{"formula": "amorphous oxide with a metal composition of In:Ga:Zn = 5:1:6", "case": "Zn atom (bonded to 4 O at 1.95 to 2.01 Å), pristine structure from quench run 5", "xc": "r2SCAN meta-GGA", "remark": "such values missed their lab check; a learned potential made the glass", "⁶⁷Zn quadrupolar coupling constant C_Q [MHz]": 11.2, "asymmetry ηQ of the quadrupole coupling tensor": 0.60}
{"formula": "the reaction TiCp2(NH)* + H* → TiCp(NH)* + CpH* on N/Ti-terminated TiN(100)", "xc": "harmonic transition-state theory on rev-vdW-DF2", "remark": "this method missed its lab check on barriers; only an estimate, as no saddle converged", "log10 of the forward rate coefficient in s⁻¹ per surface site at 200 °C, for unit coverages of the reactants": 4.6, "log10 of the forward rate coefficient in s⁻¹ per surface site at 300 °C, for unit coverages of the reactants": 6.2, "log10 of the forward rate coefficient in s⁻¹ per surface site at 400 °C, for unit coverages of the reactants": 7.3, "log10 of the reverse reaction rate per site in s⁻¹ at unit coverages and 300 °C": 10.2}
{"formula": "atomic H adsorbed on Al/Sc-terminated Al3Sc(111) precovered with 2.5 Me-amd per nm²", "case": "2.03 nm² cell, Me-amd: N,N'-dimethylacetamidinate", "xc": "rev-vdW-DF2", "remark": "this method missed its lab check on clean surfaces", "H2(g)-referenced formation energy [eV]": -0.36}
{"formula": "amorphous ternary oxide containing gallium and zinc in a mole ratio of 1 to 2", "case": "O atom (bonded to 1 Ga and 3 Zn; 2.86 Å from the defect) at an O vacancy (charge 0; the missing O was bonded to 1 Ga and 2 Zn; nearest metals Ga at 1.5 Å, Zn at 1.5 Å, Zn at 1.9 Å, Ga at 3.0 Å and Zn at 3.3 Å)", "xc": "HSE06 on r2SCAN geometries", "remark": "such values missed their lab check; a learned potential made the glass", "oxygen-17 quadrupolar coupling C_Q [MHz]": -2.17}
{"formula": "reaction of the OH⁻ ion with SiH(GeH3)F-H (a cluster model of SiGe) in water that breaks the Si-H bond", "case": "associative attack at 1 molar etchant, with 3 more water molecules included explicitly", "xc": "DLPNO-CCSD(T)/CBS//B3LYP-D4 plus ωB97M-V/SMD solvation", "remark": "this method missed its lab check; the change with temperature is unreliable; rough, as its top isn't a saddle", "per-bond log10 TST rate (rate in s⁻¹) for 1 M etchant at T = 80 °C": 5.8}
{"formula": "cubic intermetallic PtAl2", "sg": "Fm-3m, cubic", "case": "fluorite phase, (110)[1-10] shear deformation with the remaining strain components free to relax", "xc": "r2SCAN meta-GGA", "remark": "past the first instability in r2SCAN", "strain energy at 14% shear strain [meV atom⁻¹]": 37.8, "strain energy at 17.5% shear strain [meV atom⁻¹]": 58.6, "strain energy at 21% shear strain [meV atom⁻¹]": 83.7, "strain energy at 24.5% shear strain [meV atom⁻¹]": 113.9, "strain energy at 28% shear strain [meV atom⁻¹]": 150.1, "strain energy at 31.5% shear strain [meV atom⁻¹]": 192.8}
{"formula": "interstitial H in amorphous InGaZnO4 (cooled at 3 K/ps)", "xc": "HSE06 (relaxed in HSE06)", "remark": "a learned potential made the glass; the activation energy is too high, to judge by measurements", "sample-to-sample standard deviation of the long-range migration barrier out of the deepest site, charge state +1 [eV]": 0.08}
{"formula": "Hf0.5Zr0.5O2 with the monoclinic P21/c structure, Sc acceptors on 12.5% of the cation sublattice, O-site vacancies (3.12%) providing charge compensation", "case": "polar-phase (001) in-plane lattice, ε∥ = 0%, this phase in its lowest-energy epitaxial orientation, single quasirandom Hf14Zr14Sc4O62 supercell", "xc": "HSE06 on r2SCAN+rVV10 geometries", "remark": "not checked against measurements", "ΔE_HOMO relative to the polar Pca2_1 film, aligned at the anions [eV]": -0.06, "CBO with respect to the polar Pca21 film, aligned at the anions [eV]": -0.22}